{"compound": "intermetallic NaCdInBi2", "space_group": "No. 10", "method": "r2SCAN+rVV10", "atomic volume [Å³ per atom]": 32.2}
{"compound": "manganese niobium oxide (Mn2NbO6)", "space_group": "No. 102", "method": "r2SCAN+U", "current spin polarization along the optimal direction [%]": 0.00, "maximum altermagnetic splitting ΔE_max [eV]": 0.00, "mean altermagnetic band splitting [eV]": 0.000, "energy of the lowest non-altermagnetic order relative to the lowest altermagnetic order [meV per magnetic atom]": -13.3}
{"compound": "strontium palladium silicide (SrPdSi)", "space_group": "No. 198", "method": "r2SCAN", "formation energy [eV/atom]": -0.81}
{"compound": "La2SnO5", "space_group": "P21/c", "method": "r2SCAN+rVV10", "formation energy [eV/atom]": -3.13}